First-principles data

rev-vdW-DF2 predicts that tBuOH adsorbed on bare cubic TaN(100), distorted (associative (non-dissociative) adsorption at 0.65 nm⁻²) (remark: the thin slab distorts; the surface is metastable, as it has a lower form) has a shortest bond from adsorbate O to surface Ta of 2.23 angstrom.